{"compound": "diamond cubic Si", "space_group": "Fd-3m", "system": "Pt on Si's site next to interstitial H, charge 0, Cs symmetry, local vibrational mode: the highest of 3, mainly a stretch of Pt-H", "method": "r2SCAN", "vibrational frequency in the harmonic approximation [1/cm]": 1990, "harmonic frequency calculated in the 64-atom host supercell with one k-point [1/cm]": 1988, "harmonic LVM frequency ω after D-for-H substitution at the defect [1/cm]": 1411}
{"compound": "α-cristobalite SiO2(101) with 4.9 single silanols per nm²", "system": "band of the umbrella of CH3 bonded to N (mixed with the antisymmetric deformation of CH3 bonded to Si; 2 modes per cell) at the reacting site after the step O-H* + SiMe2(NMe2)2 → O-SiMe2(NMe2)* + HNMe2, 1.6 nm² cell", "method": "rev-vdW-DF2", "remark": "such values missed their lab check in r2SCAN+rVV10; the product may have lower forms", "mean harmonic wavenumber weighted by IR intensity [1/cm]": 1415}
{"compound": "wurtzite aluminium nitride", "space_group": "P63mc, hexagonal", "system": "Ti–H complex (Ti_Al–H_i), charge 0, Cs symmetry, local vibrational mode: the highest of 3, mainly a stretch of Ti-H", "method": "HSE06 at r2SCAN's lattice", "vibrational frequency in the harmonic approximation [1/cm]": 1838}
{"compound": "(-111) facet of monoclinic HfO2 hydroxylated to 2.3 terminal and 2.3 bridging OH sites per nm²", "system": "band of the antisymmetric deformation of CH3 bonded to N (4 modes per cell) at the reacting site after the step O-H* + SiMe2(NMe2)2 → O-SiMe2(NMe2)* + HNMe2, 1.3 nm² surface cell", "method": "PBEsol", "remark": "such values missed their lab check in r2SCAN+rVV10; the product may have lower forms", "mean harmonic wavenumber weighted by IR intensity [1/cm]": 1421}
{"compound": "β-Ga2O3", "space_group": "C2/m", "system": "Hf on Ga's site next to interstitial H, charge 0, at a 6-fold site of Ga, Cs symmetry, local vibrational mode: the 2nd highest of 3", "method": "r2SCAN", "vibrational frequency in the harmonic approximation [1/cm]": 1297, "harmonic frequency calculated in the 80-atom host supercell with one k-point [1/cm]": 1307, "harmonic LVM frequency ω after D-for-H substitution at the defect [1/cm]": 961, "harmonic wavenumber after ¹⁶O → ¹⁸O isotopic substitution of one oxygen atom 2.26 Å from the defect's hydrogen [1/cm]": 1293}
{"compound": "β-Si3N4", "space_group": "P63/m", "system": "Al on Si's site next to Si on N's site, charge +2, C1 symmetry, local vibrational mode: the highest of 3, mostly of atoms other than the defect's Al, in a phonon gap", "method": "HSE06 at r2SCAN's lattice", "remark": "its lab check passed, but had no case like this", "vibrational frequency in the harmonic approximation [1/cm]": 819}
{"compound": "hydroxyl-terminated α-Al2O3(0001) (15.3 μ-OH/nm²)", "system": "band of the bend of OH bonded to two Al (mixed with the bend of OH bonded to two Al and Hf; the lower in wavenumber of 2 such; one mode per cell) at the reacting site after the step O-H* + HfCl4 → O-HfCl3* + HCl, 1.4 nm² surface cell", "method": "PBEsol", "remark": "such values missed their lab check in r2SCAN+rVV10; the product may have lower forms", "vibrational frequency in the harmonic approximation [1/cm]": 814}
{"compound": "gaseous InFBr⁻", "system": "singlet, anion of: bromofluoroindium", "method": "ωB97X-D3(BJ)", "harmonic vibrational wavenumber (mode 1 of 3, in increasing order) [1/cm]": 104, "harmonic vibrational wavenumber (mode 2 of 3, in increasing order) [1/cm]": 168, "harmonic vibrational wavenumber (mode 3 of 3, in increasing order) [1/cm]": 437}